Computed values

PbSi3C2Ge2 (space group No. 160)
functional: DFT-LDA
ΔE_f: 0.21 eV atom⁻¹

W2Mo2Se3Te5 (space group No. 156)
functional: rev-vdW-DF2
ΔE_f: -0.30 eV atom⁻¹